Calculated properties

Q: What does r2SCAN+rVV10 give for the etch step (*O)3Si(OSi(CH3)3) + HF(g) + HF(g) → (*O)2SiF(OSi(CH3)3) + *OH + HF(g) (HF breaking the Si-O back bond, with a second HF as the proton's relay) on a-SiO$_{2}$ with 2.1 OSiMe3/nm² and 2.1 OH/nm² (at the Si that starts bonded to O at 1.60, O at 1.60, O at 1.66 and O at 1.66 Å, whose 1.66 Å bond breaks, 1.45 nm² cell) (remark: one patch of a glass that a learned potential made; one site of one small amorphous model; the reference surface relaxed to a lower form)?
A: The calculated HOMO–LUMO gap of the thin slab after the step (including surface states, any gaseous product removed) is 5.82 eV.